First-principles data

* silicon dangling bond with two O back-bonds and one Si back-bond near the SiO<sub>2</sub>/Si(001) interface (model no. 2), d = 0.9 Å into a-SiO<sub>2</sub> from interface 1, E<sub>F</sub> − E<sub>V</sub>(Si) = 0, H<sub>2</sub>-molecule chemical potential: HISS (remark: one site in one model; the defect moves or rebonds away from this site; not checked against measurements) E<sub>f</sub> from the H-passivated site, q = +1 -0.42 eV
* Si dangling bond (backed by three N) near the interface of SiO2 on Si3N4 (model 2), 2.4 Å into the amorphous Si3N4 from interface 2, Fermi level at the VBM of amorphous Si3N4, against H2 molecules: HISS (remark: one site in one model; not checked against measurements) E<sub>f</sub> from the H-passivated site, q = +1 0.35 eV, E<sub>f</sub> from the H-passivated site, q = 0 1.88 eV, E<sub>f</sub> from the H-passivated site, q = -1 5.05 eV
* near-interface trivalent germanium (two Ge back bonds, one O back bond), GeO<sub>2</sub> on Ge(001), 0.8 Å into the Ge from interface 1, E<sub>F</sub> at the Ge VBM (p-type limit), against H<sub>2</sub> molecules: HISS (remark: one site in one model; not checked against measurements) E<sub>f</sub> from the H-passivated site, q = +1 0.73 eV, E<sub>f</sub> from the H-passivated site, q = 0 0.81 eV, E<sub>f</sub> from the H-passivated site, q = -1 1.32 eV
* a C dangling bond (backed by three Si, a C adatom over a second-layer C) near the interface of SiO2 on the polar faces of 4H-SiC (model 2), 0.4 Å into the amorphous SiO2 from interface 1, the Si face, (0001), of 4H-SiC against SiO2, Fermi level at the VBM of 4H-SiC, against H2 molecules: r2SCAN meta-GGA (remark: one site in one model; not checked against measurements) E<sub>f</sub> from the H-passivated site, q = +1 0.23 eV, E<sub>f</sub> from the H-passivated site, q = 0 2.28 eV, E<sub>f</sub> from the H-passivated site, q = -1 5.22 eV